DFT results

InAs, (110) surface slab, thickness: approx. 9 Å
functional: HSE06@PBE
electron affinity: 3.85 eV

rock-salt CdO
functional: PBE+D3(BJ)
remark: doubtful
shear modulus (Hill average): 55.75 GPa
Young's modulus (Hill average): 147.7 GPa
elastic constant C11: 224.3 GPa
elastic constant C12: 98.57 GPa
elastic constant C44: 51.45 GPa
Poisson's ratio (Hill average): 0.325